Computed values

WC run on trigonal InGa2As3 (11-20) surface (P3m1), 4.2 Å thick (remark: doubtful: it includes the strain energy of another functional's geometry) finished: surface energy per unit area = 0.50 J/m²